Compound & Space group & Case & Functional & Remark & Result & measured \\
\hline
PbCdH4 & P4/mmm & - & AM05 & - & electronic density of states near the Fermi level (within about 0.2 eV) 0.126 states/eV per atom & - \\
rhombohedral SrAl2TiO6 & R32 & at a pressure of 12 GPa & PBE0 & - & calculated Eg^dir 3.982 eV & - \\
monoclinic ordered Ta0.25Nb0.75As0.5Sb0.5 & Cm & - & GGA-PBEsol & - & calculated energy gap 0.00 eV & - \\
skutterudite IrSb3 & - & [111] axis strained uniaxially by +1.6% & r²SCAN & - & unit cell dimension a 9.352 Å; density ρ 9.057 g/cm^3; average nearest-neighbor distance ⟨dNN⟩ 2.637 Å; distance from iridium to the closest atom in its first coordination shell 2.635 Å; longest Ir bond length in the first coordination shell 2.653 Å; mean transverse strain ε_trans -0.414 % & unstrained IrSb3 (skutterudite, Im-3): a = 9.253 Å (298 K), density 9.35 g/cm³ \\
Rb5Mn2FeO6 & I-42d & - & PBE+U & - & calculated band gap on the k-point mesh, which may exceed the true gap (0 if below 0.1 eV) 0.96 eV & - \\
tetragonal ZnSe & P4/nmm & biaxially strained by -3% in the (001) plane & r²SCAN+D3(BJ) & - & lowest zone-centre optic mode frequency (negative when imaginary) 90.79 cm-1 & - \\
tetragonal Ho7Ni4In13 & P4/m & - & GGA-PBE & - & formation energy from the elements -0.39 eV/atom & - \\
trigonal Ga3AlN3P & P3m1 & - & PET-MAD-S 1.6 (machine-learned potential) & - & Hill-averaged shear modulus GH 73.27 GPa; modulus of elasticity (Hill average) 187.9 GPa; elastic stiffness constant C11 228.6 GPa; elastic stiffness constant C12 93.06 GPa; elastic stiffness constant C13 86.21 GPa; elastic stiffness constant C33 316.2 GPa & - \\
ordered GeS1.5Se0.5 & - & 2D sheet, at the lattice parameters of Sn2S3Se & GGA-PBEsol & - & hole conductivity effective mass (directional harmonic mean) 0.507 m₀ & - \\
monoclinic AgAlSSe & Cc & - & r²SCAN & - & effective mass of electrons 0.20 m₀ & - \\
perovskite KNiF3 & - & (001) plane strained biaxially by +1.6%, remaining dimensions unchanged & CHGNet 0.3.0+D3(BJ) (machine-learned potential) & - & total energy per atom referenced to zero strain 2.598 meV/atom; direction-averaged in-plane stress σip (positive for tension) 1.838 GPa & - \\
PdO2 & P42/mnm & - & MACE-MPA-0 (machine-learned potential) & - & mean atomic volume 11.4 A^3/atom & - \\
cubic TiGeSi4N8 & F-43m & - & GGA-PBEsol & doubtful & hole conductivity effective mass (directional harmonic mean) 1.227 m₀ & - \\
orthorhombic ordered Ga0.2Al0.8P & Imm2 & - & SCAN & - & hole conductivity effective mass (directional harmonic mean) 0.335 m₀ & - \\
Li3AsO4 & Pmn21 & +1.2% uniaxial strain along [001] & PET-OMAD-S (machine-learned potential) & - & mean atomic volume 10.6 A^3/atom & - \\
trigonal GeSSe & P3m1 & - & PBE+D3(BJ) & - & density ρ 4.899 g/cm^3; average nearest-neighbor distance ⟨dNN⟩ 2.480 Å; unit cell dimension a 3.506 Å; c-axis lattice parameter 5.849 Å; avg. NN distance at the Ge site (6 neighbors) 2.493 Å & GeSSe (α): density 4 g/cm³ \\
Ce2HfO6 & P-3m1 & - & GGA-PBEsol & - & calculated energy gap 1.71 eV & - \\
tetragonal BaCa2PAs & P4mm & biaxially strained by -1.6% in the (100) plane & r²SCAN & - & calculated Eg^dir 2.192 eV & - \\
trigonal HfZrTiN3 & P3m1 & - & PET-OMat-S (machine-learned potential) & - & elastic stiffness constant C44 167.5 GPa; Hill-averaged Poisson ratio 0.254; polycrystalline longitudinal elastic wave velocity vl 6.991 km s⁻¹; S-wave velocity of the polycrystalline material 4.015 km s⁻¹; Debye temperature from elastic constants 593.8 K & - \\
hexagonal ordered CuGa0.5Al0.5O2 & P-6m2 & - & MACE-MPA-0 (machine-learned potential) & - & mean atomic volume 10.9 A^3/atom & - \\
tetragonal ordered Zn2Ge0.5Si0.5O4 & I-4 & - & SevenNet-l3i5 (machine-learned potential) & - & formation energy from the elements -1.79 eV/atom & - \\
hexagonal HfZrCN & P-6m2 & (0001) plane strained biaxially by -3%, remaining dimensions unchanged & GGA-PBE & - & electronic density of states at the Fermi level N(EF) 0.250 states/eV per atom; total energy per atom referenced to zero strain 45.29 meV/atom; direction-averaged in-plane stress σip (positive for tension) -20.35 GPa & - \\
tetragonal Sr2VNbO6 & P4/mmm & biaxially strained by -0.75% in the (001) plane & GGA-PBE & - & unit cell dimension a 5.587 Å; c-axis lattice parameter 4.001 Å; density ρ 5.519 g/cm^3; average nearest-neighbor distance ⟨dNN⟩ 2.144 Å; distance from vanadium to the closest atom in its first coordination shell 1.975 Å; longest V bond length in the first coordination shell 2.001 Å & - \\
orthorhombic TiNbO4 & Cmmm & - & PW91 & - & mean atomic volume 11.3 A^3/atom & - \\